Computed values

| compound | symmetry | case | method | remark | result |
|---|---|---|---|---|---|
| Zn$_3$N$_2$ | Ia$\bar{3}$, #206 | iron interstitial | r2SCAN | - | excess volume of the cell with one added Fe atom over the pristine cell 17.7 Å3; Fe-induced change in net cell magnetic moment (one atom added) 3.01 μ_B |
| Hg$_2$Cd$_2$ZnTe$_5$ | I$\bar{4}$m2, #119 | iron interstitial | r2SCAN+rVV10 | with one Hg atom pushed out of its site | excess volume of the cell with one added Fe atom over the pristine cell 6.4 Å3 |